* Rh_4 cluster on fluorinated α-Al2O3(0001) (15.3 bridging F/nm²), most stable isomer lying flat on the surface: r2SCAN+rVV10 shortest Rh-Rh bond length in the cluster 2.30 Å, shortest distance to a surface F atom 3.02 Å, cluster charge by Bader (QTAIM) partitioning 0.10 e, Hirshfeld-partitioned net spin moment on the supported cluster 4.0 μ_B, adhesion energy from a single-point free-cluster reference at the supported geometry (positive if bound) 0.50 eV
* 2-atom rhodium nucleus on the clean TiN(100) surface, most stable isomer lying flat on the surface: r2SCAN+rVV10 shortest Rh-Rh bond length in the cluster 2.63 Å, shortest distance to a surface N atom 1.92 Å, cluster charge by Bader (QTAIM) partitioning -0.86 e, Hirshfeld-partitioned net spin moment on the supported cluster 0.4 μ_B, adhesion energy from a single-point free-cluster reference at the supported geometry (positive if bound) 6.22 eV